Computed values

When Cd2Zn4SSe5 (Cm) is calculated with GW (G0W0@r²SCAN), the calculated E_gap is 2.11 eV.
We ran DFT-LDA on Ni3AuIn8 (Ibam) and found that its calculated E_gap is 0.00 eV.
When BaGe7As12 (R-3) is calculated with rVV10, the calculated E_gap is 0.66 eV.
When the (001) surface of SrAgVTe3 (P21/m) (9.4 Å film) is calculated with HISS (remark: doubtful), the calculated E_gap is 1.02 eV.
We ran r2SCAN meta-GGA on the (110) surface of Zr3Cu4Al2 (C2/m) (film thickness 7.6 Å) and found that its calculated E_gap is 0.00 eV.
We ran DFT (PBEsol) on the (001) surface of Pt2Pd8Sn (C2/m) (film thickness 11.9 Å) and found that its calculated E_gap is 0.00 eV.
We ran HISS on TaNb5 (F-43m) and found that its calculated E_gap is 0.00 eV.
When CaTi2O4 (Cmcm) is calculated with HISS (remark: doubtful), the calculated E_gap is 1.26 eV.
When BaLaSiGe (Cmc21) is calculated with TPSS, the calculated E_gap is 0.00 eV.
When the (110) surface of HfNb2CN2 (I4mm) (film thickness 4.4 Å) is calculated with HSE06 hybrid DFT, the calculated E_gap is 0.00 eV.
We ran r2SCAN meta-GGA on the (001) surface of SrAuP (P213) (6.5 Å film) (remark: doubtful: the gap is so narrow that the bands may be crossed or inverted) and found that its calculated E_gap is 0.14 eV.
We ran HSE06 hybrid DFT on a (100)-oriented film of Ba2TiSe4 (roughly 7 angstroms thick, using the ordered phase's crystallographic axes, outermost selenium atoms replaced by sulfur) and found that its calculated E_gap is 0.50 eV.
We ran HSE06 hybrid DFT on KMgSbBr6 (P312) and found that its calculated E_gap is 3.76 eV.
We ran DFT (PBEsol) on the (010) surface of In2PAs (Pmc21) (film thickness 14.6 Å) and found that its calculated E_gap is 0.58 eV.
When WMo4Al (P-1) is calculated with HISS, the calculated E_gap is 0.00 eV.
We ran r2SCAN meta-GGA on CsLiCdO2 (C2/m) and found that its calculated E_gap is 2.03 eV.